DFT results

DFT-HSE06 run on monoclinic YSc₂Hf₃N₆(010) surface (C2/m), 9.6 Å film finished: DOS within ~0.2 eV of E_F = 0.377 states/eV per atom
DFT-PBEsol run on MnCr2TaO8, (010) film, about 10 Å thick (on the ordered crystal's own axes) (remark: not the ground state) finished: DOS within ~0.2 eV of E_F = 0.413 states/eV per atom, spin polarization near the Fermi level = 75.95 %, max. atomic spin moment m_s = 2.708 μ_B
optB88-vdW run on NbWMo, (110)-oriented film, about 8 Å thick ({10-10} on the underlying hexagonal axes), with Al for the outermost W finished: DOS within ~0.2 eV of E_F = 0.844 states/eV per atom
DFT-PBEsol run on hexagonal CaLaNi₄Ge₂(11-20) surface (P-6m2), 8.1 Å film (remark: doubtful) finished: DOS within ~0.2 eV of E_F = 0.788 states/eV per atom
DFT-HSE06 run on tetragonal Pd₄Au₄Bi(110) surface (I4/mmm), 12.3 Å film finished: DOS within ~0.2 eV of E_F = 0.289 states/eV per atom
DFT-r2SCAN run on orthorhombic ZrGa₂ (Cmmm) finished: DOS within ~0.2 eV of E_F = 0.319 states/eV per atom
r²SCAN+SOC run on Sr2GaSbP (P21/m), (010) surface, 6.6 Å film finished: DOS within ~0.2 eV of E_F = 0.371 states/eV per atom
DFT (LDA) run on cubic Mn₂CoSn(110) surface (F-43m), 4.2 Å film finished: DOS within ~0.2 eV of E_F = 0.953 states/eV per atom, spin polarization near the Fermi level = -32.44 %, max. atomic spin moment m_s = 3.712 μ_B
DFT-PBEsol run on tetragonal EuFe₂Si₂(101) surface (I4/mmm), 7.3 Å film finished: DOS within ~0.2 eV of E_F = 1.491 states/eV per atom, spin polarization near the Fermi level = 45.31 %, max. atomic spin moment m_s = 6.580 μ_B
DFT-r2SCAN run on tetragonal LaYInGa(110) surface (P4mm), 10.4 Å film finished: DOS within ~0.2 eV of E_F = 0.790 states/eV per atom
DFT-r2SCAN run on hexagonal NbCo₂(10-10) surface (P6₃/mmc), 8.2 Å film finished: DOS within ~0.2 eV of E_F = 0.850 states/eV per atom, spin polarization near the Fermi level = -35.17 %, max. atomic spin moment m_s = 1.949 μ_B
r²SCAN+SOC run on SrMg2In6 (Immm) finished: DOS within ~0.2 eV of E_F = 0.324 states/eV per atom